{"compound": "trigonal W2TiSi2C5", "space_group": "P3m1", "system": "substitutional Ga impurity at the Si site (GaSi) (site 2 of 2), 1 of 8 replaced", "method": "HSE", "DOS near EF (about ±0.4 eV) [states/eV per atom]": 0.261}
{"compound": "trigonal Na2RuF6", "space_group": "P-31m", "method": "BEEF-vdW", "DOS near EF (about ±0.4 eV) [states/eV per atom]": 0.417, "spin polarization ratio near the Fermi energy [%]": -99.81, "maximum site-projected spin moment [μB]": 1.549}